Calculated properties

- KMg3AlSi3O12H2 (#1): r2SCAN electronic permittivity 2.47, lowest optical vibration at Γ 78 cm⁻¹, highest vibration at Γ, with the longitudinal shift 3888 cm⁻¹, mean frequency of the polar vibrations 163 cm⁻¹